First-principles data

| Compound | Space group | Case | Method | Remark | m<sub>e</sub>* [m₀] |
|---|---|---|---|---|---|
| AlGaSSe2 | Cm | Cm order with 57% unlike pairs | PBEsol | - | 0.18 |
| Au1 Cl6 Cu1 K2 | I4/mmm | - | r2SCAN | doubtful: the gap is so narrow that the bands may be inverted | 0.17 |
| C<sub>6</sub>H<sub>10</sub>Cl<sub>4</sub>N<sub>4</sub>Ni | P-1 | - | optB88-vdW | doubtful | 2.43 |
| Cd1 Mg1 O4 Pb2 | Pmm2 | on the lattice of MgCdSn2O4 | r2SCAN+D3(BJ) | doubtful | 0.48 |